According to LDA, a (001) film of NiCu (about 12 Å thick) has a D(E) averaged from about 0.2 eV below to about 0.2 eV above E$_{F}$ of 1.455 states/eV per atom, a DOS spin polarization near E$_{F}$ of -48.10 % and a maximum local spin moment of 0.366 μB.